Calculated properties

## zinc-blende gallium(III) arsenide in F-43m, cubic, complex of oxygen substituting for arsenic and silicon substituting for arsenic, q = 0
r²SCAN results
Q_Ga (Bader, single atom at r = 1.9 Å from the defect centre): 0.41 e
average Bader charge of 2 Ga atoms 2.8 Å from the defect center: 0.90 e
average Bader charge of 2 Ga atoms 3.2 Å from the defect center: 0.51 e
Q_Ga (Bader, single atom at r = 3.9 Å from the defect centre): 0.91 e
average Bader charge of 2 As atoms 4.3 Å from the defect center: -0.67 e
Q_Ga (Bader, single atom at r = 4.4 Å from the defect centre): 0.50 e

## β-gallium(III) oxide, complex of carbon substituting for oxygen and an oxygen vacancy, -2 charge state, on two oxygen sites, the first with 3 gallium neighbors at 1.84–1.94 Å, the second with 4 at 1.87–2.07 Å
r²SCAN results
Q_Ga (Bader, single atom at r = 1.5 Å from the defect centre): 1.65 e
Q_Ga (Bader, single atom at r = 2.2 Å from the defect centre): 1.33 e
Q_Ga (Bader, single atom at r = 2.3 Å from the defect centre): 1.67 e
Q_Ga (Bader, single atom at r = 2.5 Å from the defect centre): 1.80 e
average Bader charge of 2 O atoms 2.5 Å from the defect center: -1.31 e
Q_O (Bader, single atom at r = 2.6 Å from the defect centre): -1.32 e

## α-cristobalite SiO2(101) with 4.9 single silanols per nm², Ga atom (bonded to 3 Cl, and to O of the surface) of intact adsorbed GaCl3, coverage 0.61 per nm²
r²SCAN on r²SCAN+rVV10 geometries results
ground-state QTAIM charge of Ga: 1.67 e
atoms-in-molecules (AIM) charge on Ga with the core vacancy present and its charge counted: 1.99 e
adsorbate Bader electron gain in the core-hole state (overstates charge transfer): 0.12

## Pt (platinum) in Fm-3m, cubic, Ga_Pt at the ISF on the (111) plane
r²SCAN results
Bader charge of Ga at the site nearest the fault plane: 1.01 e
nearest-neighbor distance of Ga on the site nearest the fault plane: 2.754 Å
net atomic charge of Ga from Bader analysis, far from the fault: 1.03 e
distance between Ga and its closest neighboring atom, far from the fault: 2.746 Å
relaxation volume far from the fault: -1.4 Å^3

## wurtzite gallium(III) nitride, complex of phosphorus substituting for nitrogen and a nitrogen vacancy, charge +3, atom: Ga with 2 N at 1.85 Å and 1 P at 2.17 Å, 2.2 Å from the defect
r²SCAN results
Ga Bader charge q (ground state): 1.26 e
Ga Bader charge variation ΔQ with respect to the perfect lattice: -0.35 e

## InGaZnO4 (IGZO) in P2/m, monoclinic, complex of tin substituting for indium and antisite zinc on the gallium sublattice, Ga/Zn row ordering, q = 0, In site with 6 In–O bonds of 2.17–2.23 Å
r²SCAN results
Q_Ga (Bader, single atom at r = 3.8 Å from the defect centre): 1.92 e
Q_O (Bader, single atom at r = 3.8 Å from the defect centre): -1.30 e
Q_O (Bader, single atom at r = 4.0 Å from the defect centre): -1.30 e
Q_Ga (Bader, single atom at r = 4.1 Å from the defect centre): 1.93 e
average Bader charge of 2 Zn atoms 4.8 Å from the defect center: 1.34 e

## CuAu-I ordered In0.5Ga0.5As in P-4m2, tetragonal, complex of carbon substituting for arsenic and the hydrogen interstitial, In and Ga in alternate (001) planes (the real alloy is mostly random), charge 0, atom: Ga with 1 C at 2.00 Å and 3 As at 2.48 to 2.54 Å, 2.0 Å from the defect
r²SCAN results
Ga Bader charge q (ground state): 0.84 e
Ga Bader charge variation ΔQ with respect to the perfect lattice: 0.16 e

## bixbyite indium(III) oxide, complex of gallium substituting for indium and a native oxygen interstitial, charge 0, on the In site with 6 O at 2.13 to 2.23 Å, atom: Ga with 6 O at 1.91 to 2.24 Å, part of the defect
r²SCAN results
Ga Bader charge q (ground state): 1.96 e

## clean (110)-oriented GaSb surface, surface Ga atom (bonded to 3 Sb; 0.8 Å below the surface's top heavy atom; one of 6 alike)
r²SCAN on r²SCAN+rVV10 geometries results
ground-state QTAIM charge of Ga: 0.32 e

## extra Ga atom in OSG (SiCOH) with a CH3:Si ratio of 1:3, in the +1 charge state, mean over the most stable site of each cell
r²SCAN results
remark: the glass is a bond-switching model
Q_B(Ga): 0.85 e
spin moment of the whole cell (N↑ − N↓): 0 Bohr magnetons

## zinc-blende GaP in F-43m, Si on Ga's site, charge +1, atom: Ga with 4 P at 2.35 to 2.40 Å, 3.9 Å from the defect
r²SCAN results
Ga Bader charge q (ground state): 0.80 e
Ga Bader charge variation ΔQ with respect to the perfect lattice: 0.00 e

## hydroxyl-terminated α-Al2O3(0001) at a bridging OH coverage of 15.3 nm⁻², Ga atom (bonded to Cl, and to O of the surface) of intact adsorbed GaCl, coverage 0.73 × 10¹⁴ cm⁻²
r²SCAN on r²SCAN+rVV10 geometries results
remark: partly dissociated, with a bond stretched by over 18%
ground-state QTAIM charge of Ga: 0.72 e
atoms-in-molecules (AIM) charge on Ga with the core vacancy present and its charge counted: 1.30 e
adsorbate Bader electron gain in the core-hole state (overstates charge transfer): 0.27

## bare Pnma-NiSi(010) (shortest cell edge along b), Ga atom (bonded to 3 C, and to 2 Ni of the surface) of intact adsorbed GaEt3, coverage 0.89 × 10¹⁴ cm⁻²
r²SCAN on r²SCAN+rVV10 geometries results
remark: the thin slab distorts; the surface is metastable, as it has a lower form; partly dissociated, with a bond stretched by over 18%; at best metastable, as a reacted form is lower
ground-state QTAIM charge of Ga: 1.01 e
atoms-in-molecules (AIM) charge on Ga with the core vacancy present and its charge counted: 1.07 e
adsorbate Bader electron gain in the core-hole state (overstates charge transfer): 0.79

## isolated Ga adatom on free-standing graphene containing a Stone-Wales defect, in its adsorbed configuration
r²SCAN+rVV10 results
Q_B(Ga): 0.57 e
distance of closest approach between Ga and C atoms: 2.45 Å

## Au in Fm-3m, Ga on Au's site at the intrinsic stacking fault on (111)
r²SCAN (VASP) results
Bader charge of Ga at the site nearest the fault plane: 0.7 e
d_min(Ga–Au) at the site closest to the fault plane: 2.888 Å
Ga off-site displacement (site nearest the fault plane): 0.02 Å
net atomic charge of Ga from Bader analysis, far from the fault: 0.7 e
distance from Ga to its nearest Au neighbor in the bulk-like region far from the fault: 2.888 Å
Ga off-site displacement (far from the fault plane): 0.00 Å

## bare Cu(111), Ga atom (in ClGa; bonded to Cl, and to 3 Cu of the surface) of reacted GaCl3 (split into ClGa (on Cu) and 2 × Cl (on Cu)), coverage 1.14 per nm²
r²SCAN on r²SCAN+rVV10 geometries results
remark: other products may be lower
ground-state QTAIM charge of Ga: 0.72 e
atoms-in-molecules (AIM) charge on Ga with the core vacancy present and its charge counted: 0.60 e
adsorbate Bader electron gain in the core-hole state (overstates charge transfer): 1.08

## single interstitial Ga atom in a-Ta36Si14N50, initial guess: largest voids, structure relaxed, mean across sites
r²SCAN results
remark: a learned potential made the glass
Q_B(Ga), relaxed site: 0.83 e
Ga Bader volume at the local minimum: 12.8 Å^3
magnetic moment of Ga at rest: 0.0 Bohr magnetons
nearest-neighbour distance from Ga at its equilibrium position: 1.97 Å

## wurtzite zinc(II) oxide in P63mc, hexagonal, complex of gallium substituting for zinc and a zinc vacancy, charge -1, atom: Ga with 4 O at 1.81 to 1.89 Å, part of the defect
r²SCAN results
Ga Bader charge q (ground state): 1.86 e

## Ga adatom on a free-standing 1T-HfS2 monolayer containing a single top-layer S vacancy, at its adsorption site for approach from above
r²SCAN+rVV10 results
Q_B(Ga): 0.25 e
distance of closest approach between Ga and S atoms: 2.69 Å
distance of closest approach between Ga and Hf atoms: 3.36 Å

## clean (110)-oriented NiAl surface, Ga atom (bonded to 3 C, and to Ni and 2 Al of the surface) of intact adsorbed GaEt3, coverage 1.08 × 10¹⁴ cm⁻²
r²SCAN on r²SCAN+rVV10 geometries results
remark: at best metastable, as a reacted form is lower
ground-state QTAIM charge of Ga: 0.88 e
atoms-in-molecules (AIM) charge on Ga with the core vacancy present and its charge counted: 0.86 e
adsorbate Bader electron gain in the core-hole state (overstates charge transfer): 0.84

## rutile stannic oxide in P42/mnm, tetragonal, complex of gallium substituting for tin and antimony substituting for tin, charge 0, atom: Ga with 6 O at 1.99 to 2.08 Å, part of the defect
r²SCAN results
Ga Bader charge q (ground state): 2.02 e

## C in Fd-3m, Ga on C's site at the coherent twin boundary on (111), charge -1
r²SCAN results
Bader charge of Ga at the site nearest the fault plane: 1.32 e
nearest-neighbor distance of Ga on the site nearest the fault plane: 1.782 Å
net atomic charge of Ga from Bader analysis, far from the fault: 1.33 e
distance between Ga and its closest neighboring atom, far from the fault: 1.779 Å

## excess Ga atom dissolved in methylated organosilicate (SiCOH), one –CH3 per Si, q = +1 e, averaged over the simulation cells
r²SCAN results
remark: the glass is a bond-switching model
Bader net charge q_B of Ga at the top of the migration barrier: 0.84 e
net spin moment at the migration saddle point: 0 Bohr magnetons
distance between Ga and the closest neighboring atom in the activated state of migration: 2.29 Å
saddle-point strain energy of the amorphous network during migration: 0.78 eV

## single Ga atom on S-deficient freestanding monolayer 1H-TaS2, one S atom removed from the top surface, adsorption geometry, approach from the underside
rev-vdW-DF2 results
Q_B(Ga): 0.64 e
Hirshfeld atomic spin moment, Ga: 0.00 Bohr magnetons
spin moment of the whole cell (N↑ − N↓): 0 Bohr magnetons
distance of closest approach between Ga and S atoms: 2.67 Å
distance of closest approach between Ga and Ta atoms: 3.37 Å